| compound | functional | shortest Mo-Mo distance [Å] |
|---|---|---|
| Σ83 (992)[1-10] symmetric tilt grain boundary in bcc Mo | r²SCAN | 2.39 |